DFT results

Crystal, Space group, Theory, Energy of formation [eV per atom]
K2MgCdBr6, Pmn21, DFT (r2SCAN), -1.64
calcium superoxide (Ca(O₂)₂), "Cmmm, orthorhombic", DFT (r2SCAN), -1.14